DFT results

Crystal; Space group; Theory; Electrons outside the atoms per formula unit
cubic La12Si6Bi; Im-3; r²SCAN; 0.45